Calculated properties

r²SCAN+rVV10 run on wurtzite GaN with Ca on 25% of the cation sites and Si on 25% of the cation sites, stress-free, one quasi-random Ga24Ca12Si12N48 cell, uniform polarization reversal through the layered hexagonal structure (remark: not checked against measurements) finished: polarization switching barrier = 360.1 meV per formula unit, ΔE(reversed − initial), same dopant site occupancy = 4.6 meV per formula unit, P_sp (half the switching charge along c) = 121.0 μC cm⁻²
HSE06 on r²SCAN+rVV10 geometries run on Ga,F-codoped polar orthorhombic ZrO2 (Pca2₁) with Ga on 6.25% of cation sites and F on 3.12% of anion sites, no applied stress, one quasirandom Zr30Ga2O62F2 supercell, single-domain homogeneous reversal by way of the T phase (P4_2/nmc) (remark: not checked against measurements) finished: polarization switching barrier = 36.0 meV per formula unit